First-principles data

With DFT-r2SCAN, we obtain for an In atom (bonded to 5 O; to 6 O without the defect; 2.61 Å from the defect) at an O vacancy holding one H (charge +1; as H on metal; the missing O was bonded to 2 In and 2 Zn; nearest metals Zn at 1.8 Å, Zn at 2.3 Å, In at 2.5 Å, In at 2.6 Å and Zn at 2.8 Å) in amorphous oxide of In and Zn in the atomic ratio 1:3 (remark: not checked against measurements; a learned potential made the glass; without the cell's charged background, about 0.2 eV higher per unit of positive charge; with the core hole its sign may differ) an In 1s BE shift (initial state only) vs. mean In BE of the defect-free film of -0.22 eV and an initial-state In 1s core-level shift (CLS) from the same atom's binding energy in the pristine structure of 0.17 eV.